Simulation summary

r²SCAN run on ordered Hf0.75Zr0.25O2 in No. 48 finished: total magnetic moment per atom = 0.00 Bohr magnetons per atom
r²SCAN run on Al3LiP2S2 in No. 115 finished: total magnetic moment per atom = 0.00 Bohr magnetons per atom
r²SCAN run on LuSc3Ir4 in Im-3m finished: total magnetic moment per atom = 0.00 Bohr magnetons per atom
r2SCAN+rVV10 run on Sn3Ag3Ge2P6 in No. 217 finished: total magnetic moment per atom = 0.00 Bohr magnetons per atom
r2SCAN+rVV10 run on SbAsTe3 in No. 12 finished: total magnetic moment per atom = 0.00 Bohr magnetons per atom
r²SCAN run on BiLa6O12 in No. 148 finished: total magnetic moment per atom = 0.05 Bohr magnetons per atom
HSE06 run on SnMg2GeN4 in No. 31 finished: total magnetic moment per atom = 0.00 Bohr magnetons per atom
r²SCAN run on AlCo3Ni2Na2O12 in No. 12 finished: total magnetic moment per atom = 0.00 Bohr magnetons per atom
HSE06 run on Cs3CdGaS4 in P212121 finished: total magnetic moment per atom = 0.00 Bohr magnetons per atom
r²SCAN run on InYNa2Se4 in No. 13 finished: total magnetic moment per atom = 0.00 Bohr magnetons per atom
optB86b-vdW run on Zr2CH2 in No. 164 finished: total magnetic moment per atom = 0.00 Bohr magnetons per atom
r²SCAN run on Be3AgCu5Co in No. 99 finished: total magnetic moment per atom = 0.00 Bohr magnetons per atom